## protolytic elimination of HF from RuHF$_4$ + H$_2$ to form RuH$_2$F$_3$ in the gas phase
transition-state theory with Eckart tunneling on CCSD(T)//ωB97X-D3(BJ) results
remark: the same calculation in ωB97M-V missed its lab check on rates; a lower saddle may exist; one step's saddle wasn't found in DFT; needs a change of spin, so may be far slower; its basis overbinds saddles with such heavy atoms, so the barrier is probably too low
log₁₀(k$_∞$/cm³ molecule⁻¹ s⁻¹) at 100 °C for the quartet pathway: -33.1
log₁₀(k$_∞$/cm³ molecule⁻¹ s⁻¹) at 200 °C for the quartet pathway: -29.7
log₁₀(k$_∞$/cm³ molecule⁻¹ s⁻¹) at 300 °C for the quartet pathway: -27.0
log₁₀(k$_∞$/cm³ molecule⁻¹ s⁻¹) at 400 °C for the quartet pathway: -24.8

## protolytic elimination of HF from HfF$_4$ + HBr to form HfBrF$_3$ in the gas phase
transition-state theory with Eckart tunneling on r2SCAN-D4//ωB97X-D3(BJ) results
remark: the same calculation in ωB97M-V missed its lab check on rates
common logarithm of the high-pressure limiting rate coefficient in cm³ molecule⁻¹ s⁻¹ at 100 °C: -13.3
common logarithm of the high-pressure limiting rate coefficient in cm³ molecule⁻¹ s⁻¹ at 200 °C: -13.1
common logarithm of the high-pressure limiting rate coefficient in cm³ molecule⁻¹ s⁻¹ at 300 °C: -13.0
common logarithm of the high-pressure limiting rate coefficient in cm³ molecule⁻¹ s⁻¹ at 400 °C: -12.9

## the gas-phase abstraction Al(C2H5)3 + H → Al(CH3CH)(C2H5)2 + H2
transition-state theory with Eckart tunneling on PW6B95-D3(BJ)//ωB97X-D3(BJ) results
common logarithm of the high-pressure limiting rate coefficient in cm³ molecule⁻¹ s⁻¹ at 100 °C: -11.4
common logarithm of the high-pressure limiting rate coefficient in cm³ molecule⁻¹ s⁻¹ at 200 °C: -11.2
common logarithm of the high-pressure limiting rate coefficient in cm³ molecule⁻¹ s⁻¹ at 300 °C: -11.0
common logarithm of the high-pressure limiting rate coefficient in cm³ molecule⁻¹ s⁻¹ at 400 °C: -10.8

## protolysis reaction MoBr4(g) + (CH3)2NNH2(g) → Mo(CH3N(CH3)NH)Br3(g) + HBr(g)
transition-state theory with Eckart tunneling on PBE0-D3(BJ)//ωB97X-D3(BJ) results
remark: the same calculation in ωB97M-V missed its lab check on rates; overstated, as the saddle lies below the reactants
common logarithm of the high-pressure limiting rate coefficient in cm³ molecule⁻¹ s⁻¹ at 100 °C: -13.3
common logarithm of the high-pressure limiting rate coefficient in cm³ molecule⁻¹ s⁻¹ at 200 °C: -13.6
common logarithm of the high-pressure limiting rate coefficient in cm³ molecule⁻¹ s⁻¹ at 300 °C: -13.8
common logarithm of the high-pressure limiting rate coefficient in cm³ molecule⁻¹ s⁻¹ at 400 °C: -13.8

## the gas-phase oxidative addition CuCp + HCl → CuHCpCl
transition-state theory with Eckart tunneling on PBE0-D3(BJ)//ωB97X-D3(BJ) results
remark: the same calculation in ωB97M-V missed its lab check on rates; needs a change of spin, so may be far slower; may be far slower at low pressure; a path in another spin may be far faster
common logarithm of the limiting high-pressure second-order rate constant in cm³/(molecule·s) at 100 °C via the triplet pathway: -28.6
common logarithm of the limiting high-pressure second-order rate constant in cm³/(molecule·s) at 200 °C via the triplet pathway: -25.0
common logarithm of the limiting high-pressure second-order rate constant in cm³/(molecule·s) at 300 °C via the triplet pathway: -22.6
common logarithm of the limiting high-pressure second-order rate constant in cm³/(molecule·s) at 400 °C via the triplet pathway: -20.9

## the gas-phase abstraction Mo((CH3)3CN)2Cl2 + OH → Mo(CH3C(CH2)(CH3)N)((CH3)3CN)Cl2 + H2O
transition-state theory with Eckart tunneling on PW6B95-D3(BJ)//ωB97X-D3(BJ) results
remark: not checked against measurements
common logarithm of the high-pressure limiting rate coefficient in cm³ molecule⁻¹ s⁻¹ at 100 °C: -11.4
common logarithm of the high-pressure limiting rate coefficient in cm³ molecule⁻¹ s⁻¹ at 200 °C: -11.7
common logarithm of the high-pressure limiting rate coefficient in cm³ molecule⁻¹ s⁻¹ at 300 °C: -11.9
common logarithm of the high-pressure limiting rate coefficient in cm³ molecule⁻¹ s⁻¹ at 400 °C: -12.1

## gas-phase reaction Al(CH3)3 + HOSiH2OSiH2OH → Al(OSiH2OSiH2OH)(CH3)2 + CH4, path: direct proton transfer from the second OH; second reactant: a molecular model of a pair of neighbouring silanols; surface modeled: silica
transition-state theory with Eckart tunneling on ωB97M-V//ωB97X-D3(BJ) results
remark: not checked against measurements; overstated, as the saddle lies below the reactants
common logarithm of the high-pressure limiting rate coefficient in cm³ molecule⁻¹ s⁻¹ at 100 °C: -12.0
common logarithm of the high-pressure limiting rate coefficient in cm³ molecule⁻¹ s⁻¹ at 200 °C: -12.8
common logarithm of the high-pressure limiting rate coefficient in cm³ molecule⁻¹ s⁻¹ at 300 °C: -13.3
common logarithm of the high-pressure limiting rate coefficient in cm³ molecule⁻¹ s⁻¹ at 400 °C: -13.6

## protolytic elimination of HCl from MoCl$_4$F + HF to form MoCl$_3$F$_2$ in the gas phase
transition-state theory with Eckart tunneling on PW6B95-D3(BJ)//ωB97X-D3(BJ) results
remark: the same calculation in ωB97M-V missed its lab check on rates
common logarithm of the high-pressure limiting rate coefficient in cm³ molecule⁻¹ s⁻¹ at 100 °C: -15.7
common logarithm of the high-pressure limiting rate coefficient in cm³ molecule⁻¹ s⁻¹ at 200 °C: -15.1
common logarithm of the high-pressure limiting rate coefficient in cm³ molecule⁻¹ s⁻¹ at 300 °C: -14.7
common logarithm of the high-pressure limiting rate coefficient in cm³ molecule⁻¹ s⁻¹ at 400 °C: -14.4

## the gas-phase ligand exchange Ga(C2H5)3 + SiH3N(CH3)2 → Ga(N(CH3)2)(C2H5)2 + SiH3CH2CH3
transition-state theory with Eckart tunneling on ωB97M-V//ωB97X-D3(BJ) results
remark: not checked against measurements
common logarithm of the high-pressure limiting rate coefficient in cm³ molecule⁻¹ s⁻¹ at 100 °C: -24.7
common logarithm of the high-pressure limiting rate coefficient in cm³ molecule⁻¹ s⁻¹ at 200 °C: -23.0
common logarithm of the high-pressure limiting rate coefficient in cm³ molecule⁻¹ s⁻¹ at 300 °C: -21.9
common logarithm of the high-pressure limiting rate coefficient in cm³ molecule⁻¹ s⁻¹ at 400 °C: -21.0

## gas-phase abstraction Ti(N(CH3)2)2Cl2 + OH → Ti(CH3NCH2)(N(CH3)2)Cl2 + H2O
transition-state theory with Eckart tunneling on r2SCAN-D4//ωB97X-D3(BJ) results
remark: not checked against measurements; in ωB97M-V at 300 °C it's limited by collisions, so only an upper bound; overstated, as the saddle lies below the reactants
common logarithm of the high-pressure limiting rate coefficient in cm³ molecule⁻¹ s⁻¹ at 100 °C: -9.3
common logarithm of the high-pressure limiting rate coefficient in cm³ molecule⁻¹ s⁻¹ at 200 °C: -9.2
common logarithm of the high-pressure limiting rate coefficient in cm³ molecule⁻¹ s⁻¹ at 300 °C: -9.2
common logarithm of the high-pressure limiting rate coefficient in cm³ molecule⁻¹ s⁻¹ at 400 °C: -9.1

## SiH$_2$I$_2$ + SiH$_2$Cl$_2$ → SiHCl$_2$SiHI$_2$ + H$_2$ (silylation, gas phase)
transition-state theory with Eckart tunneling on r2SCAN-D4//ωB97X-D3(BJ) results
remark: not checked against measurements
common logarithm of the high-pressure limiting rate coefficient in cm³ molecule⁻¹ s⁻¹ at 100 °C: -47.4
common logarithm of the high-pressure limiting rate coefficient in cm³ molecule⁻¹ s⁻¹ at 200 °C: -40.6
common logarithm of the high-pressure limiting rate coefficient in cm³ molecule⁻¹ s⁻¹ at 300 °C: -36.1
common logarithm of the high-pressure limiting rate coefficient in cm³ molecule⁻¹ s⁻¹ at 400 °C: -32.9

## gas-phase protolysis Cu(P(CH3)3)Cp + N2H4 → Cu(P(CH3)3)(NH2NH) + CpH
transition-state theory with Eckart tunneling on ωB97M-V//ωB97X-D3(BJ) results
remark: this method missed its lab check on rates
common logarithm of the high-pressure limiting rate coefficient in cm³ molecule⁻¹ s⁻¹ at 100 °C: -28.7
common logarithm of the high-pressure limiting rate coefficient in cm³ molecule⁻¹ s⁻¹ at 200 °C: -25.8
common logarithm of the high-pressure limiting rate coefficient in cm³ molecule⁻¹ s⁻¹ at 300 °C: -23.8
common logarithm of the high-pressure limiting rate coefficient in cm³ molecule⁻¹ s⁻¹ at 400 °C: -22.4

## protolysis reaction TiF$_4$(g) + CH$_3$C(O)OH(g) → Ti(CH$_3$C(O)O)F$_3$(g) + HF(g)
transition-state theory with Eckart tunneling on CCSD(T)//ωB97X-D3(BJ) results
remark: the same calculation in ωB97M-V missed its lab check on rates; its basis overbinds saddles with such heavy atoms, so the barrier is probably too low
common logarithm of the high-pressure limiting rate coefficient in cm³ molecule⁻¹ s⁻¹ at 100 °C: -15.9
common logarithm of the high-pressure limiting rate coefficient in cm³ molecule⁻¹ s⁻¹ at 200 °C: -15.5
common logarithm of the high-pressure limiting rate coefficient in cm³ molecule⁻¹ s⁻¹ at 300 °C: -15.3
common logarithm of the high-pressure limiting rate coefficient in cm³ molecule⁻¹ s⁻¹ at 400 °C: -15.0

## the gas-phase protolysis GeH2I2 + HI → GeHI3 + H2
transition-state theory with Eckart tunneling on PW6B95-D3(BJ)//ωB97X-D3(BJ) results
remark: the same calculation in ωB97M-V missed its lab check on rates
common logarithm of the high-pressure limiting rate coefficient in cm³ molecule⁻¹ s⁻¹ at 100 °C: -34.2
common logarithm of the high-pressure limiting rate coefficient in cm³ molecule⁻¹ s⁻¹ at 200 °C: -29.7
common logarithm of the high-pressure limiting rate coefficient in cm³ molecule⁻¹ s⁻¹ at 300 °C: -26.8
common logarithm of the high-pressure limiting rate coefficient in cm³ molecule⁻¹ s⁻¹ at 400 °C: -24.7

## the gas-phase protolysis Ti(CH3)2Cp2 + CH3OH → Ti(CH3O)(CH3)2Cp + CpH
transition-state theory with Eckart tunneling on PBE0-D3(BJ)//ωB97X-D3(BJ) results
remark: the same calculation in ωB97M-V missed its lab check on rates; part of the path wasn't followed, so the barrier may be higher
common logarithm of the high-pressure limiting rate coefficient in cm³ molecule⁻¹ s⁻¹ at 100 °C: -24.2
common logarithm of the high-pressure limiting rate coefficient in cm³ molecule⁻¹ s⁻¹ at 200 °C: -22.2
common logarithm of the high-pressure limiting rate coefficient in cm³ molecule⁻¹ s⁻¹ at 300 °C: -20.8
common logarithm of the high-pressure limiting rate coefficient in cm³ molecule⁻¹ s⁻¹ at 400 °C: -19.7

## gas-phase reaction (MeCp)Rh(1,3-chd) + CH$_3$OH → Rh(CH$_3$O)(1,3-chd) + MeCpH, MeCpH: 1-methylcyclopentadiene, chd: 1,3-cyclohexadiene
transition-state theory with Eckart tunneling on r2SCAN-D4//ωB97X-D3(BJ) results
remark: the same calculation in ωB97M-V missed its lab check on rates
common logarithm of the high-pressure limiting rate coefficient in cm³ molecule⁻¹ s⁻¹ at 100 °C: -30.1
common logarithm of the high-pressure limiting rate coefficient in cm³ molecule⁻¹ s⁻¹ at 200 °C: -25.8
common logarithm of the high-pressure limiting rate coefficient in cm³ molecule⁻¹ s⁻¹ at 300 °C: -23.6
common logarithm of the high-pressure limiting rate coefficient in cm³ molecule⁻¹ s⁻¹ at 400 °C: -22.1